DFT results

| crystal | space group | case | method | remark | result |
|---|---|---|---|---|---|
| cubic CsSnCl3 | Pm-3m | (211) surface | r2SCAN+rVV10 | - | surface energy per unit area 0.2 J/m2 |
| RhSSb | P2$_{1}$3 | - | r2SCAN+rVV10 | - | net magnetic moment μ 0.0 Bohr magnetons per atom |
| Cu$_{2}$MgSSiTe$_{3}$ | Cm | - | a photovoltaic cell's simulation (drift-diffusion, with HSE06's gap and AMSET on r2SCAN's bands) | - | PCE under a 638 nm laser 49.5 %; FF under 638 nm laser irradiation 82 %; zero-bias spectral responsivity (SR) at a laser wavelength of 638 nm 492 mA/W; open-circuit voltage under 638 nm laser illumination 1.22 V |
| Co$_{3}$Si | P6$_{3}$/mmc | - | the RPA on formation and cohesion (on r2SCAN's orbitals) | from ferromagnetic hcp Co | energy of formation from the elements within the RPA -0.14 eV per atom |